First-principles data

one Cs atom on free-standing monolayer 1H-WSe2 with two neighbouring Se vacancies in the upper face, where it lands from below by r2SCAN+rVV10 -> q_Bader(Cs) 0.89 e, Hirshfeld moment on Cs 0.00 Bohr magnetons, net magnetic moment (spin) 1 Bohr magnetons, shortest Cs-Se distance 3.48 Å